Simulation summary

amorphous InGaZnO₄ quenched at 270 K/ps, O atom (bonded to 1 In, 1 Ga and 1 Zn; 3.46 Å from the defect) at an O vacancy holding one H (charge -1; as H on metal; the missing O was bonded to 2 In and 1 Zn; nearest metals In at 1.9 Å, In at 2.0 Å, In at 2.6 Å, Ga at 3.2 Å and Ga at 3.3 Å) by HSE06 on r2SCAN geometries (remark: such values missed their lab check; a learned potential made the glass; metals trap two of the electrons, and in HSE06 such forms are almost never as stable as charge +1; includes a lasting rearrangement of the glass) → ¹⁷O quadrupolar coupling constant C_Q 4.42 MHz